First-principles data

the first intermediate in the aqueous oxidation of the In-P bond of InCl2(H2O)-PH2 (a cluster model of InP) by H2O2, 3 further explicit waters, etchant at 1 mol/L, multistep oxidation; at this point: with the bond whole and no new group other than water on the metal / B3LYP-D4/C-PCM / r(In–P_leaving) 2.711 Å
the intermediate in the aqueous cleavage of the In-P bond of In(OH)2(H2O)-PH2 (a cluster model of InP) by water, 1 further explicit water, in pure water, hydrolysis; at this point: with the bond whole and no new group other than water on the metal / B3LYP-D4/C-PCM / r(In–P_leaving) 2.787 Å
reaction intermediate for cleavage of the In–P bond in In(OH)2(H2O)-PH2 (InP cluster model) by HBr in aqueous solution, 3 further explicit waters, etchant at 1 mol/L, its parts already together, a path on which the metal first binds the new group; at this point: with the bond whole and a new group other than water on the metal / B3LYP-D4/C-PCM / r(In–P_leaving) 2.503 Å / In–Br distance to the incoming group 2.587 Å / angle between the newly formed bond and the leaving-group bond 122 degrees
second transition state for In–P bond breaking in InP etching by liquid water (cluster model InCl2(H2O)-PH2), 3 further explicit waters, in pure water, hydrolysis; at this point: In-P breaks / B3LYP-D4/C-PCM / r(In–P_leaving) 3.565 Å / magnitude of the imaginary frequency ν‡ 45 cm^-1
intermediate in the aqueous cleavage of the In-P bond of InCl2(H2O)-PH2 (a cluster model of InP) by water, 3 further explicit waters, in pure water, hydrolysis; at this point: with the bond whole and no new group other than water on the metal / B3LYP-D4/C-PCM / r(In–P_leaving) 2.695 Å
the second transition state in the aqueous cleavage of the In-P bond of InCl2(H2O)-PH2 (a cluster model of InP) by H3PO4, 3 further explicit waters, etchant at 1 mol/L, a path on which the metal first binds the new group; at this point: 2 H transfers / B3LYP-D4/C-PCM / r(In–P_leaving) 2.516 Å / magnitude of the imaginary frequency ν‡ 1037 cm^-1
the intermediate in the aqueous cleavage of the In-P bond of InCl2(H2O)-PH2 (a cluster model of InP) by OH⁻, 3 further explicit waters, etchant at 1 mol/L, hydrolysis; at this point: with the bond whole and no new group other than water on the metal / B3LYP-D4/C-PCM / r(In–P_leaving) 2.815 Å
second intermediate state on the reaction path for In–P bond rupture by HF in water-solvated In(OH)2(H2O)-PH2 (cluster model for InP), 3 further explicit waters, etchant at 1 mol/L, a path on which the metal first binds the new group; at this point: with the bond whole and a new group other than water on the metal / B3LYP-D4/C-PCM / r(In–P_leaving) 2.757 Å / In–F distance to the incoming group 2.093 Å / angle between the newly formed bond and the leaving-group bond 93 degrees
first transition state along the NH3-mediated In–P hydrolysis pathway of an aqueous In(OH)2(H2O)-PH2 cluster representing InP, 3 further explicit waters, etchant at 1 mol/L, hydrolysis; at this point: H transfer / B3LYP-D4/C-PCM / r(In–P_leaving) 2.632 Å / magnitude of the imaginary frequency ν‡ 948 cm^-1
InCl2(H2O)-PH2(aq), starting structure, before any attack on the bond at the dash / B3LYP-D4/C-PCM / r(In–P_leaving) 2.500 Å
the second transition state in the aqueous cleavage of the In-P bond of In(OH)2(H2O)-PH2 (a cluster model of InP) by H2SO4, 3 further explicit waters, etchant at 1 mol/L, its parts already together, a path on which the metal first binds the new group; at this point: 2 H transfers / B3LYP-D4/C-PCM / r(In–P_leaving) 2.567 Å / magnitude of the imaginary frequency ν‡ 1130 cm^-1